compound	space group	system	theory	independent-particle refractive index n(λ → ∞) from the HSE06 band structure	Δn(ω→0) (IPA on HSE06 bands)
CaLuThB3N6	P-1	wavelength: 589	HSE06 with independent particles, at long wavelengths	2.27	0.121